r²SCAN gives In substituting for Sn in SnGeSi10 (P3m1) (1 in 4) (remark: doubtful) a substitutional energy of 0.2 eV.
PET-OMat-S (machine-learned potential) gives CdZn2HgSe4 (I-4, #82) an incompressibility of 49 GPa.
PET-OMat-S (machine-learned potential) gives substitutional aluminum on the chromium site (site 1 of 2) in Cr4BiSe8 (R-3m, #166) (1/8 substitution) a substitutional energy of -0.8 eV.
PBEsol gives CaZn2GaSi (100) (I-4m2, #119) (8.0 Å thin film) (remark: doubtful) an electronic DOS in a window of about ±0.2 eV centered on the Fermi energy of 0.312 states/eV per atom.
PBEsol predicts that Sc4HfTiNb2Ge4 (I-42m) has an average volume per atom of 19 Å^3/atom.
HSE06 predicts that neutral antisite indium on the magnesium sublattice in spinel MgIn2Se4 (28-atom simulation cell, with respect to the elemental phases) (remark: doubtful: it includes the strain energy of another functional's geometry) has a defect formation energy of 2.1 eV.
HSE12s predicts that Na2Cu2ZrS4 (C2/m, #12) has a calculated smallest direct gap of 0.914 eV.
r²SCAN predicts that AgCu3Zn4 (P4/mmm, #123) (remark: doubtful: the k-mesh, or the interpolation on it, may be too coarse) has a unit-cell parameter a of 3.890 Å and a cell length c of 7.001 Å.
HSE06 predicts that the (001) surface of BaIr4Ge6 (I-42m) (9.0 Å film) has an electronic DOS in a window of about ±0.2 eV centered on the Fermi energy of 0.298 states/eV per atom.
PBEsol gives a nanosheet of Pt3NiO8 (R-3m, #166) (1 ML) (remark: doubtful: it includes the strain energy of another functional's geometry) a formation energy of -0.6 eV per atom.
r²SCAN+rVV10 predicts that NiSe4S2F2 (Cm, #8) has a hole effective mass m_h* harmonically averaged over directions of 0.911 m_e.
PBEsol+DMFT predicts that SrVZnF6 (P312, #149) has a maximum long-time d-shell magnetic moment in the paramagnetic phase of 2.993 Bohr magnetons and a largest instantaneous d-shell moment m_inst of 3.019 Bohr magnetons.
HSE06 gives substitutional nickel on the cobalt site in Co8PdS8 (I4/mmm, #139) (1/16 substitution) an electronic DOS in a window of about ±0.4 eV centered on the Fermi energy of 0.353 states/eV per atom.
PBEsol+D3(BJ)-ATM gives the (101) surface of U2N2Te (I4/mmm) (3.7 Å film) a work function Φ of 2.4 eV.
HSE06 predicts that the (010) surface of PdCu4 (C2/m) (3.7 Å film) has an electronic DOS in a window of about ±0.2 eV centered on the Fermi energy of 0.249 states/eV per atom.
HSE06 predicts that Ti6NbMoC4 (R3m, #160) has an electronic DOS in a window of about ±0.4 eV centered on the Fermi energy of 0.496 states/eV per atom.
HSE06 predicts that substitutional arsenic on the zinc site in gahnite (ZnAl2O4) (1/4 substitution) has a unit-cell parameter a of 8.172 Å, an avg. dopant–NN distance (4 neighbors) of 2.121 Å and a volume change per atom of 3.436 %.
r²SCAN gives the (010) surface of η-AuSn4 (Ccce) (5.9 Å film) an E_surf of 0.4 J/m2.
r²SCAN gives In substituting for Zn in W2Rh9Zn (P4/mmm) (1 in 4) a substitutional energy of -0.2 eV.
PET-OMat-S (machine-learned potential) gives the (010) surface of Ca2PtAu (Amm2) (7.8 Å film) an E_surf of 0.7 J/m2.
SG4 predicts that Y3Au2Ga (P4/mmm, #123) has a calculated bandgap energy of 0.0 eV.
r²SCAN+rVV10 gives Zr4NiBi2 (101) (I4/mcm, #140) (9.2 Å thin film) a work function Φ of 3.5 eV.
r²SCAN gives LuTlS2 (11-20) (R-3m, #166) (3.9 Å thin film) a calculated smallest direct gap of 2.878 eV.
optB88-vdW predicts that a nanosheet of MoSSe (R3m, #160) (N = 4 layers) (remark: doubtful) has an electron affinity (EA) of 4.0 eV.
SCAN+rVV10 predicts that Mg3Au12In (P4/mmm, #123) has an electronic DOS in a window of about ±0.4 eV centered on the Fermi energy of 0.316 states/eV per atom.
HISS predicts that Cr2Co (I4/mmm, #139) has an electronic DOS in a window of about ±0.4 eV centered on the Fermi energy of 0.391 states/eV per atom.
HSE06 gives CsReCl6 (11-20) (R-3, #148) (4.7 Å thin film) an IP of 7.3 eV.
PBEsol gives CsPb2Cl5 (100) (Immm, #71) (8.7 Å thin film) an electron affinity (EA) of 3.0 eV.
LDA predicts that substitutional antimony on the tin site in GeSi2C2Sn (P63mc, #186) (1/8 substitution) has an electronic DOS in a window of about ±0.4 eV centered on the Fermi energy of 0.170 states/eV per atom.
BEEF-vdW predicts that a neutral tellurium interstitial in Mo3S3Se2Te (P3m1, #156) (supercell size: 36 atoms) has a calculated E_gap (HOMO-LUMO) of 0.000 eV.
HSEsol predicts that the (110) surface of Ta2MoPd (P4/mmm) (4.6 Å film) has a work function Φ of 4.4 eV.
r²SCAN gives substitutional carbon on the nitrogen site (next to 3 Ta and 3 W) in TaW3N4 (P-6m2, #187) (1/16 substitution) an electronic DOS in a window of about ±0.4 eV centered on the Fermi energy of 0.414 states/eV per atom.